Simulation summary

crystal & space group & case & method & remark & result & measured \\
\hline
α-GeSe & Pnma & 2D form, 1-layer & LDA & doubtful & cleaving energy 0.41 J/m² & - \\
Pb6S5Se & P2/m & neutral S vacancy (site 3 of 3), 24-atom cell, from the pure elements & optB86b-vdW & doubtful: it includes the strain energy of another functional's geometry & defect formation energy 2.58 eV & - \\
GeSi$_{3}$C$_{3}$Sn & P3m1 & - & PET-OMAD-S (machine-learned potential) & without LO-TO splitting & highest optical phonon frequency at Γ 811 cm^-1 & - \\
AlAs & - & (110) slab, thickness: approx. 8 Å & GGA-PBEsol & - & ionization potential (IP) 5.40 eV & - \\
(100) ordered TiSi$_{0.5}$Ge$_{0.5}$ surface & C2/m & slab thickness = 4.3 Å & LDA & - & vacuum work function 3.94 eV & - \\
InRu & Pm$\bar{3}$m & Hf$_{In}$, substitution level 1/16 & GGA-PBEsol & - & cell parameter a 3.183 Å; mean dopant–neighbour distance over the 8 closest atoms 2.764 Å; relative change in volume per atom 0.022 % & - \\
PbZnSSe & P6$_{3}$mc & - & LDA & doubtful: it includes the strain energy of another functional's geometry & enthalpy of formation -0.52 eV atom⁻¹ & - \\
(010) SnGe$_{2}$Te$_{3}$ surface & Cm & slab thickness = 4.3 Å & TPSS & doubtful: it includes the strain energy of another functional's geometry & surface energy per unit area 0.18 J/m² & - \\
hcp Ru & P63/mmc & (10-10) surface, 7.1 Å film & GGA-PBE & - & avg. NN distance r$_{NN}$ 2.622 Å; z$_{max}$ − z$_{min}$ of the slab's atomic positions 5.233 Å; minimum distance between any two atoms 2.621 Å & - \\
SnGeSb$_{4}$Se$_{8}$ & C2/m & - & r2SCAN+rVV10 & doubtful: it includes the strain energy of another functional's geometry & enthalpy of formation -0.27 eV atom⁻¹ & - \\
YScGa$_{4}$N$_{6}$ & Cm & - & GGA-PBEsol & - & ε(0) 12.6 & - \\
ordered Sn$_{0.25}$Si$_{0.25}$Ge$_{0.5}$ & P3m1 & Ta$_{Sn}$, substitution level 1/9 & MACE-MPA-0 (machine-learned potential) & - & substitution energy E$_{sub}$ 2.17 eV & - \\
HfSnZr$_{2}$S$_{8}$ & P2/m & - & LDA & doubtful: it includes the strain energy of another functional's geometry & excess enthalpy over a mechanical mixture of P2/m HfZrS$_{4}$ and P2/m SnZrS$_{4}$ 17.30 meV atom⁻¹ & - \\
ZrTi3Si8 & Amm2 & neutral Zr-on-Ti antisite (site 1 of 2), 36-atom cell & GGA-PBEsol & - & DOS within ~0.4 eV of E$_{F}$ 0.281 states/eV per atom & - \\
γ-GaSe & - & +2% biaxial strain in the (0001) plane & PBE+D3(BJ) & - & cell parameter a 3.855 Å; c 23.49 Å & unstrained GaSe (γ (3R), R3m): a = 3.755, c = 23.91 Å \\
AgInSn & Cm & - & GGA-PBE & - & cell parameter a 11.02 Å; lattice parameter b 4.254 Å; c 3.140 Å; density 7.987 g/cm^3; avg. NN distance r$_{NN}$ 3.089 Å; lattice parameter β (conventional cell) 105.3 deg & - \\
SnGe$_{2}$SeTe$_{2}$ & P3m1 & - & vdW-DF & doubtful & harmonic mean of the directional hole effective masses 0.132 m_0 & - \\
Y$_{2}$GaInN$_{4}$ & R$\bar{3}$m & neutral v$_{In}$, 32 atoms per supercell & r²SCAN & - & average displacement of first-nearest-neighbor atoms away from the defect site 0.122 Å; displacement d$_{max}$ of the most displaced host atom 0.122 Å & - \\
Hf$_{8}$Al$_{3}$Ge & P422 & Ga$_{Al}$ (site 2 of 3), substitution level 1/6 & GGA-PBEsol & - & substitution energy E$_{sub}$ -0.48 eV & - \\
Ag10P2S8I3Cl & Cm & - & MACE-MPA-0 (machine-learned potential) & - & Γ-point frequency of the computational cell's topmost phonon branch 476.1 cm^-1; excess enthalpy over a mechanical mixture of Amm2 Ag$_{5}$PS$_{4}$Cl$_{2}$ and Amm2 Ag$_{5}$PS$_{4}$I$_{2}$ 2.203 meV atom⁻¹ & - \\
PtNiSi2 & Pmn21 & (100) surface, 7.0 Å film & GGA-PBEsol & - & surface energy per unit area 1.88 J/m² & - \\
PtNi3Al4 & C2/m & - & r²SCAN & - & DOS within ~0.4 eV of E$_{F}$ 0.376 states/eV per atom & - \\
beta-InSe & - & 2D form, 3-layer stack & PBE+D3(BJ) & - & avg. NN distance r$_{NN}$ 2.661 Å; vertical height h between the lowest and highest atoms 22.13 Å; average interlayer spacing 8.375 Å & - \\
(101) BaMn$_{2}$Sb$_{2}$ surface & I4/mmm & slab thickness = 8.4 Å & r²SCAN & not the ground state & net spin moment 1.34 μB/atom & - \\